Simulation summary

Task: estimate the optPBE-vdW result for neutral antisite Ni on the Mo sublattice in MoNi₇ in Fm-3m (32-site supercell).
Answer: mean density of states in a window of roughly ±0.4 eV centred on EF 1.558 states/eV per atom, spin polarization around the Fermi energy -25.13 %, total spin magnetic moment of the cell 7.889 μ_B and largest on-site spin moment 0.590 μ_B

Task: estimate the mTASK result for W2Re2SSe7 in P1.
Answer: mean density of states in a window of roughly ±0.4 eV centred on EF 0.360 states/eV per atom